Computed values

Crystal, Symmetry, Functional, Result
HfZr2N, C2, HSE06, density of states N(E) averaged over approximately EF ± 0.4 eV 0.347 states/eV per atom; ΔE_mix vs. P6322 Hf3N and P6322 Zr3N -0.984 meV atom⁻¹
Sr2Au2Sn, C2/m, r²SCAN, density of states N(E) averaged over approximately EF ± 0.4 eV 0.290 states/eV per atom; ω_max(Γ) of the simulation cell 139.2 cm⁻¹